Simulation summary

Crystal  Space group  Case  Method  Remark  Result
pyrite-type PtSb$_2$  -  Ir substitutional on Pt, 1-in-8 replacement  PBEsol  -  DOS within ~0.4 eV of E$_F$ 0.218 states/eV per atom
MgP$_2$SnS$_6$  No. 5  2D form, 2 monolayers  r2SCAN+rVV10  -  orientationally averaged effective hole mass (harmonic average) 0.868 mₑ
GeSi2N4  P21/m  C substituting for N (site 2 of 4), 6.25% C  PBE  -  total magnetic moment per cell 1 μ_B; maximum atom-resolved spin moment 0.226 μ_B
SiGe$_5$N$_8$  No. 6  neutral N vacancy (site 4 of 8), 28-atom host supercell  PBE+D3(BJ)  doubtful  total magnetic moment per cell 0.270 μ_B; maximum atom-resolved spin moment 0.093 μ_B
Ga$_7$P$_4$Sb$_3$  No. 1  -  PBE  -  lattice parameter a 4.108 angstrom; unit-cell edge length b 7.113 angstrom; c lattice constant 12.26 angstrom
Fe4Ni  Fmmm  (010) surface, 8.0 Å film  PBE  -  magnetic moment per atom 2.3 μB per atom
Rb3NaF4  Pm-3m  -  AM05  doubtful: the cell and its end members may not have kept one structure  excess enthalpy over a mechanical mixture of Fm-3m NaF and Fm-3m RbF 77.25 meV per atom
Cd$_2$AlGa$_3$Se$_8$  No. 5  -  r2SCAN  -  mean atomic volume 26 A^3/atom
B2 AlRu  -  Sc substitutional on Al, 12.5% Sc substitution  PBE+SOC  doubtful  DOS within ~0.4 eV of E$_F$ 0.756 states/eV per atom
Co$_2$PtNi$_2$  No. 160  -  r2SCAN  -  DOS within ~0.2 eV of E$_F$ 0.881 states/eV per atom; spin polarization around the Fermi energy -68.61 %; maximum atom-resolved spin moment 2.004 μ_B
CaMg$_2$Sb$_2$  No. 164  (0001)-oriented surface, film thickness 22.4 Å  HSE06@PBE  -  VBM depth below vacuum 4.2 eV
AgCuS  No. 63  (010)-oriented surface, film thickness 13.4 Å  PBEsol  -  VBM depth below vacuum 4.8 eV
InSe  No. 160  -  PET-OMat-S+D3(BJ) (machine-learned potential)  -  mean atomic volume 29 A^3/atom
Cu4OS  P-43m  (110) surface, 6.4 Å film  PBEsol  -  average distance from each atom to its closest neighbor 1.925 angstrom; height difference between the highest and lowest nuclei in the film 4.269 angstrom; separation of the closest pair of atoms 1.871 angstrom
orthorhombic Mg3SSeTe(100)  Imm2, no. 44  film thickness 8.5 Å  PET-MAD-S 1.6 (machine-learned potential)  -  surface energy 0.5 J/m^2
Ta$_2$NbN$_3$  No. 190  Zr substitutional on Ta (6-fold site), 1-in-12 replacement  PBEsol  -  DOS within ~0.4 eV of E$_F$ 0.098 states/eV per atom